DFT results

When a Ga atom (bonded to 4 O; 3.44 Å from the defect) at an O vacancy holding two H (charge 0; as two H on metals; the missing O was bonded to 2 In and 2 Zn; nearest metals In at 2.0 Å, Zn at 2.2 Å, In at 2.3 Å, Zn at 2.5 Å and Zn at 3.5 Å) in low-density amorphous InGaZnO₄ (5.53 g/cm³) is calculated with r2SCAN (remark: not checked against measurements; a learned potential made the glass; with the core hole its sign may differ), the initial-state Ga 1s core-level shift (CLS) from the mean Ga binding energy in the defect-free film is -0.28 eV and the initial-state Ga 1s core-level binding energy shift relative to the same atom in the defect-free structure is -0.02 eV.